Calculated properties

MgRhIr2 (Imm2) was studied in r²SCAN, where its net spin moment equals 0.0 μ_B/atom.

Within PBE, Cs2CaTiSe4 (Fddd) is found to have a net spin moment of 0.0 μ_B/atom.

Within r2SCAN+U, MnPd2F6 (P2) is found to have a net spin moment of 0.0 μ_B/atom.

Within r2SCAN+rVV10, NaH2BS3O12 (C2) is found to have a net spin moment of 0.0 μ_B/atom.

Within HSE06, Tl3TaO4 (Pmn21) is found to have a net spin moment of 0.0 μ_B/atom.

Within LAK, K2NaP (P63/mmc) is found to have a net spin moment of 0.0 μ_B/atom.

Within r2SCAN+rVV10, Tl2Hg3Te4 (C2/c) is found to have a net spin moment of 0.0 μ_B/atom.

Within r²SCAN, Ca6NiZnSn (Immm) is found to have a net spin moment of 0.0 μ_B/atom.